[rev-vdW-DF2] β-Si3N4(0001) surface terminated with 6.0 NH2 and 6.0 NH per nm², band of the rock of CH3 bonded to N (the 3rd highest in wavenumber of 4 such; one mode per cell) at the reacting site after the step N-H* + SiMe3(NMe2) → N-SiMe2(NMe2)* + CH4, 1.5 nm² cell (remark: not checked against measurements; the product may have lower forms): infrared intensity (per cell, field normal to the surface) = 0.0 km/mol
[ωB97M-V//ωB97X-D3(BJ)] gas-phase DI process GaH3(CO) + e⁻ → CO + [GaH3]⁺ (loosely bound adduct of its fragments) + 2 e⁻ (remark: not checked against measurements): thermochemical threshold energy at 0 K = 10.52 eV